{"formula": "ordered InI0.5Cl0.5", "case": "isolated sheet", "xc": "GGA-PBE", "remark": "doubtful: the cell and its end members may not have kept one structure", "mixing enthalpy ΔH_mix with respect to InI and InCl in the same 2D structure [meV per atom]": 29.96}